Simulation summary

At the optB86b-vdW on r²SCAN geometries level, vacancy-assisted Ru migration in hexagonal NbN (#187) (occupying the N lattice site, associated with a missing N atom) (remark: not checked against measurements; a lower path may be missing; activation energies built on it missed their lab check) shows a migration barrier (within the (001) plane) of 3.26 eV and a top of the highest hop in which the guest moves (above the lowest guest-vacancy pair) of 2.06 eV.